First-principles data

| Compound | System | Theory | Al-P distance [Å] |
|---|---|---|---|
| gaseous Al(PH3)⁺ | singlet, cation of: (phosphine)aluminium | ωB97X-D3(BJ) | 2.767 |